PbMg2Cl6 (P-31m) / r2SCAN / median energy of the optical transitions: 9.758 eV
SrPbMgH$_{6}$ (strontium lead magnesium hydride) (No. 156), +2.4% shear deformation between [0001] and [1-100] / r2SCAN / median energy of the optical transitions: 4.795 eV / energy relative to the unstrained cell: 0.477 meV/atom / shear stress: 0.524 GPa
InAgCdMgS$_{4}$ (No. 8), +5.4% shear deformation between [001] and [010] / r2SCAN / median energy of the optical transitions: 6.107 eV / energy relative to the unstrained cell: 3.571 meV/atom / shear stress: 0.874 GPa
Ta2O5 (Pnma) / PBEsol / median energy of the optical transitions: 7.224 eV
NiN$_{4}$H$_{6}$O$_{4}$ (No. 12), at p = 4 GPa / r2SCAN / median energy of the optical transitions: 5.933 eV
Ba3In2O6 (I4/mmm) / PBEsol / median energy of the optical transitions: 7.093 eV
KCsTeF$_{6}$ (No. 149) / BEEF-vdW / median energy of the optical transitions: 8.132 eV
Cs5AuO2Te (P4/mmm) / PBEsol / median energy of the optical transitions: 5.441 eV
KSc$_{2}$NbO$_{6}$ (potassium scandium niobium oxide) (No. 146) / PBEsol / median energy of the optical transitions: 7.382 eV
NaLiRaSnSe4 (I-4), -2.4% biaxial strain in the (001) plane / rSCAN / median energy of the optical transitions: 5.780 eV / energy relative to the unstrained cell: 6.891 meV/atom / mean in-plane stress, positive in tension: -1.593 GPa
hexagonal SrNiO3 (P63/mmc), at 3 GPa / r2SCAN / median energy of the optical transitions: 3.489 eV
cubic Fr₂KAlCl₆ (Fm-3m, #225) / PBEsol / median energy of the optical transitions: 9.935 eV / Poisson's ratio (Hill average): 0.286 / longitudinal speed of sound in a polycrystal: 2.948 km/s / transverse speed of sound in a polycrystal: 1.613 km/s / elastic Debye temperature: 172.7 K
Rb2In2As2O (C2/m) / r2SCAN / median energy of the optical transitions: 4.306 eV
Pb$_{6}$S$_{2}$SeTe$_{3}$ (No. 12), under biaxial strain of +1.5% in the (001) plane / LAK / median energy of the optical transitions: 2.770 eV / energy relative to the unstrained cell: 2.968 meV/atom / mean in-plane stress, positive in tension: 0.972 GPa
K6OSe2 (P-3m1), +1.5% shear strain between [1-100] and [0001] / r2SCAN / median energy of the optical transitions: 6.095 eV / energy relative to the unstrained cell: 0.276 meV/atom / shear stress: 0.204 GPa
FrRbK2Cl4 (P2/m) / rSCAN / median energy of the optical transitions: 11.03 eV
ordered Na$_{2}$Al$_{0.5}$Ga$_{0.5}$F$_{5}$ (No. 12), +3.6% shear deformation between [100] and [010] / PBEsol / median energy of the optical transitions: 14.46 eV / energy relative to the unstrained cell: 0.813 meV/atom / shear stress: 0.558 GPa
CaSnO3 (R-3), +2.25% shear strain between [1-100] and [11-20] / PBEsol / median energy of the optical transitions: 8.510 eV / energy relative to the unstrained cell: 1.260 meV/atom / shear stress: 1.329 GPa
YbI$_{2}$ (ytterbium iodide) (No. 58), +1.8% shear deformation between [001] and [100] / HSE06 / median energy of the optical transitions: 7.903 eV / energy relative to the unstrained cell: 0.330 meV/atom / shear stress: 0.140 GPa
intermetallic CsSrBi (No. 129), at p = 1 GPa / HLE16 / median energy of the optical transitions: 3.771 eV
ordered ScTa$_{0.5}$Nb$_{0.5}$O$_{4}$ (No. 3) / r2SCAN / median energy of the optical transitions: 7.809 eV
Kr (No. 225) / LDA / median energy of the optical transitions: 12.19 eV
SbNO2F6 (Cmmm) / rev-vdW-DF2 / median energy of the optical transitions: 9.242 eV
ScB$_{3}$N$_{4}$ (No. 38), Ima2 ordered phase / r2SCAN / median energy of the optical transitions: 6.332 eV